crystal  space group  functional  bulk modulus divided by modulus of rigidity  longitudinal acoustic velocity [km s⁻¹]  transverse sound velocity [km s⁻¹]  v_m [km s⁻¹]  T_Debye [K]  minimum lattice thermal conductivity κ_min [W/m-K]
CaFe₂Sb₂P₆O₂₄  R3̄, #148  r2SCAN+U  1.37  6.33  3.85  4.25  543  1.4